With r2SCAN0, we obtain for YRhTe (space group F-43m) ((111) in-plane biaxial strain of -1.6%) a computed band gap E_g of 1.7 eV.
With DFT-r2SCAN, we obtain for NbP2 (space group C2/m) ((001) in-plane biaxial strain of -0.5%) a volume per atom of 16 Å³/atom.
Calculations on C40 VSi2 with CHGNet 0.3.0 (machine-learned potential) yield a frequency of the lowest Γ-point optical mode (negative values denote imaginary frequencies) of 66.49 cm-1.
With DFT-HSE06, we obtain for HfAu2 (space group I4/mmm) (remark: without LO-TO splitting) a highest Γ-point phonon frequency of 149 cm-1.
Calculations on Ru2Pt (space group P-6m2) with HSEsol yield a frequency of the lowest Γ-point optical mode (negative values denote imaginary frequencies) of 62.15 cm-1.
With DFT-HSE06, we obtain for Pb5S4Te (space group R-3m) a computed E_g (direct) of 0.899 eV.
With DFT-HSE06, we obtain for tetragonal scheelite BiVO4 (space group I41/a) a computed band gap E_g of 3.3 eV.
With DFT-PBEsol, we obtain for MoWIrNi (space group Fmmm) a formation energy per atom of -0.1 eV atom⁻¹.
Calculations on CuAgIn (space group Cc) with DFT-PBEsol yield a formation energy per atom of 0.0 eV atom⁻¹.
With DFT-PBEsol, we obtain for InAlS3 (space group R3c) a static dielectric constant of 18.
Calculations on Ta2AlC MAX phase (space group P63/mmc) (-3% biaxial strain in the (11-20) plane) with DFT-PBEsol yield a volume per atom of 14 Å³/atom.
With DFT-HSE06, we obtain for TaWMoN3 (space group R3) a formation energy per atom of -0.5 eV atom⁻¹.
With SevenNet-0 (machine-learned potential), we obtain for Hf4AgCu (space group P4/mmm) a bulk elastic modulus of 121 GPa.
Calculations on YCu4Ga (space group Cmmm) with sX-LDA yield an electronic density of states near the Fermi level (within about 0.2 eV) of 0.341 states/eV per atom.
Calculations on In2B2P3Sb (space group R3m) with DFT-PBEsol yield a Debye temperature (elastic) of 363.9 K.
With SG4, we obtain for NaCl-type SrO (+0.5% [110] uniaxial strain) a strain energy E_s of 0.149 meV atom⁻¹ and a uniaxial stress (+ tensile, − compressive) of 0.687 GPa.